Computed values

r2SCAN meta-GGA gives Mg2Au5 (C2/m) an energy given off on taking up N2 of 0.99 eV per molecule and a mass that the first step takes up as N2 of 0.3 %.
r2SCAN meta-GGA gives GdPdBi (F-43m) an energy given off on taking up N2 of 2.20 eV per molecule and a mass that the first step takes up as N2 of 3.0 %.
r²SCAN+rVV10 gives CaIn2Pb2 (Cmmm) an energy given off on taking up N2 of 0.97 eV per molecule.
r2SCAN meta-GGA gives PuMn2Ge2 (I4/mmm) an energy given off on taking up N2 of 2.65 eV per molecule and a mass that the first step takes up as N2 of 4.2 %.
r2SCAN meta-GGA gives BaMn2Bi2 (I4/mmm) an energy given off on taking up N2 of 2.62 eV per molecule and a mass that the first step takes up as N2 of 1.4 %.